With WC, we obtain for Cu3Ni [I4/mmm, no. 139] (uniaxial strain ε = -2% along [100]) a Fermi velocity averaged over the Fermi surface of 5.455 10⁵ m/s.
With rev-vdW-DF2, we obtain for L12 Au3Pt a Fermi velocity averaged over the Fermi surface of 6.339 10⁵ m/s.
With WC, we obtain for CoO2Pt [R-3m, no. 166] a Fermi velocity averaged over the Fermi surface of 6.659 10⁵ m/s.
Calculations on GaAl [Pm-3m] with SCAN (remark: doubtful) yield a Fermi velocity averaged over the Fermi surface of 15.88 10⁵ m/s.
Calculations on AgAu2Sn [F-43m, no. 216] with GGA-PBEsol yield a Fermi velocity averaged over the Fermi surface of 9.298 10⁵ m/s.
With r²SCAN, we obtain for HfZrN2 [P-6m2] (remark: doubtful) a Fermi velocity averaged over the Fermi surface of 4.800 10⁵ m/s.
With WC, we obtain for AuBSe2 [P3m1, no. 156] (-3% equibiaxial strain in (0001)) (remark: doubtful) a Fermi velocity averaged over the Fermi surface of 9.998 10⁵ m/s.
Calculations on CaNa [P4/mmm, no. 123] (keeping the SrCa lattice) with GGA-PBEsol (remark: doubtful) yield a Fermi velocity averaged over the Fermi surface of 5.607 10⁵ m/s.
With BLYP, we obtain for La3Sc [Imm2, no. 44] (uniaxial strain ε = -2.4% along [010]) a Fermi velocity averaged over the Fermi surface of 1.961 10⁵ m/s, an energy difference ΔE with respect to the unstrained lattice of 3.297 meV per atom and a uniaxial normal stress (compression negative) of -1.117 GPa.
With WC, we obtain for V2MoRu [Fm-3m] (at 1.5 GPa) (remark: doubtful) a Fermi velocity averaged over the Fermi surface of 3.088 10⁵ m/s.
With PBEsol+D3(BJ), we obtain for Au3Cu [Pm-3m] (+1% biaxial strain in the (001) plane) a Fermi velocity averaged over the Fermi surface of 9.049 10⁵ m/s, an energy difference ΔE with respect to the unstrained lattice of 0.951 meV per atom and a mean in-plane stress σ∥ (positive = tensile) of 1.147 GPa.
Calculations on AgCuIn [P3m1, no. 156] with DFT-LDA (remark: doubtful) yield a Fermi velocity averaged over the Fermi surface of 10.63 10⁵ m/s.